DFT results

According to LDA, a CuInP2S6-type monolayer of CuBiP2Se6 in its polar form (dipole up, D/ε0 applied along the layer normal, positive up, atoms held in place) (remark: not checked against measurements) has a frozen-ion polarizability normal to the layers per area divided by the vacuum permittivity ε_0 (slope of potential jump vs. field) of 5.64 angstrom.